Cs₂CaCd₂S₄ (space group C2/m, monoclinic) by GGA-PBEsol => hole mass (harmonic mean over directions) 0.766 m_e, shear modulus (Hill average) 16.48 GPa, Young's modulus (Hill average) 41.67 GPa, Poisson's ratio (Hill average) 0.264, longitudinal speed of sound in a polycrystal 3.441 km/s
V₃W₂ (space group C2/m, monoclinic) by r²SCAN => bulk modulus 241 GPa
CsAuBr₂I (space group I4/mmm, tetragonal) by GAM (remark: without LO-TO splitting) => highest zone-center phonon frequency 194 cm-1
Y₄BSeS₂ (space group P2/m, monoclinic) by PET-MAD-S 1.6 (machine-learned potential) => energy relative to the Cmmm order 36.47 meV/atom